compound, symmetry, case, functional, remark, Fermi-contact hyperfine coupling a for silicon-29 [MHz], silicon-29 dipolar hyperfine coupling constant (A∥ − A_iso)/2 [MHz]
diamond cubic Si, Fd-3m, "interstitial Tc, charge 0, spin 1/2, about D2d symmetry, nucleus: Si with 4 Si at 2.35 to 2.36 Å, 4.52 Å from the atom with the most spin, mean of 8 alike", DD-PBE0 on HSE06 geometries, sensitive to the k-mesh; the isotropic part lacks core polarization, -17.7, -0.74
4H-silicon carbide, -, "carbon-site boron neighboring an interstitial fluorine atom, 4H polytype, charge +1, spin 1/2, on the quasi-cubic site of C, about Cs symmetry, nucleus: Si with 1 F at 1.68 Å and 3 C at 1.82 to 1.84 Å, 2.96 Å from the atom with the most spin", DD-PBE0 on HSE06 geometries, the isotropic part lacks core polarization, -6.17, -1.41
β-silicon nitride, P63/m, "interstitial hydrogen atom neighboring an interstitial oxygen atom, charge 0, spin 1/2, about C1 symmetry, nucleus: Si with 4 N at 1.71 to 1.75 Å, 2.94 Å from the atom with the most spin", PBEsol on HSE06 geometries, this charge is never the stable one; the isotropic part lacks core polarization, 7.78, -0.81